Computed values

When Ge3Si7 in R3m (-0.75% biaxial strain in the (0001) plane) is calculated with r2SCAN-L, the volume is 20.5 Å3/atom.